First-principles data

| compound | space group | method | magnetic transition temperature from a fit to the energies of spin configurations [K] |
|---|---|---|---|
| GdBrCl | P6_3mc | r2SCAN+rVV10 fit to orders, Monte Carlo | 325 |
| MnNBr | Pmmn | r2SCAN+rVV10 fit to orders, Monte Carlo | 199 |